First-principles data

Within PBE0-D3(BJ)//ωB97X-D3(BJ), the reactant complex for gas-phase oxidative addition of HF to Ru(CO)<sub>3</sub> to give RuHF(CO)<sub>3</sub> (singlet state) (remark: not checked against measurements) is found to have an enthalpy at 298 K with respect to the infinitely separated reactants of -47.1 kJ mol⁻¹.
Within PW6B95-D3(BJ)//ωB97X-D3(BJ), an intermediate of the gas-phase abstraction Ta(CH3)3Cl2 + SiCl3 → Ta(CH3)3Cl + SiCl4 (doublet, with both the old and the new bonds, off the path) (remark: not checked against measurements; strong spin-orbit coupling is left out) is found to have an enthalpy at 298 K with respect to the infinitely separated reactants of -26.4 kJ mol⁻¹.
the reactant-complex minimum on the gas-phase potential energy surface for the oxidative addition RhCl(PF3) + PH3 → RhH(PH2)Cl(PF3) (total spin 1) was studied in PW6B95-D3(BJ)//ωB97X-D3(BJ) (remark: not checked against measurements), where its enthalpy at 298 K with respect to the infinitely separated reactants equals -94.7 kJ mol⁻¹.
the reactant-complex minimum on the gas-phase potential energy surface for the silylation InF<sub>3</sub> + SiH<sub>2</sub>Cl<sub>2</sub> → In(SiHCl<sub>2</sub>)F<sub>2</sub> + HF (singlet state) was studied in PW6B95-D3(BJ)//ωB97X-D3(BJ) (remark: not checked against measurements), where its enthalpy at 298 K with respect to the infinitely separated reactants equals -58.4 kJ mol⁻¹.